Calculated properties

CuMg2InSe4 in Cm, gap: HSE06, wavelength: 2000, height: 400 by MPB, on r2SCAN with the gap of HSE06 => min. pitch of two adjacent waveguides operating at 2000 nm 1936 nm